Computed values

aluminum monoselenide (AlSe) (P63/mmc, hexagonal) was studied in r2SCAN+rVV10, where its volume equals 25 Å³/atom.

calcium manganite (CaMnO3) (R-3, rhombohedral) was studied in r2SCAN+U, where its density equals 4.12 g/cm³ and its energy above competing phases equals 52 meV/atom.